Calculated properties

We ran r2SCAN on HSE06 geometries on a magnesium dopant on a gallium site paired with a phosphorus monovacancy in 3C-gallium(III) phosphide (charge +1, spin 1/2, about C3v symmetry, nucleus: P with 3 Ga at 2.32 to 2.35 Å and 1 Mg at 2.46 Å, 4.65 Å from the atom with the most spin, mean of 3 alike) (remark: this charge is never the stable one; the isotropic part lacks core polarization) and found that its isotropic ³¹P hyperfine coupling constant is 8.21 MHz and its ³¹P dipolar HFC A_dip (A∥ = A_iso + 2A_dip) is 4.71 MHz.

When a silicon dopant on a phosphorus site in zinc-blende indium(III) phosphide (charge 0, spin 1/2, about Cs symmetry, nucleus: P with 4 In at 2.56 to 2.57 Å, 4.2 Å from the atom with the most spin, mean of 2 alike) is calculated with PBEsol on HSE06 geometries (remark: sensitive to the k-mesh; the isotropic part lacks core polarization; in a test radical the isotropic part was over 25% off the all-electron value), the isotropic ³¹P hyperfine coupling constant is 15.1 MHz and the ³¹P dipolar HFC A_dip (A∥ = A_iso + 2A_dip) is 16.2 MHz.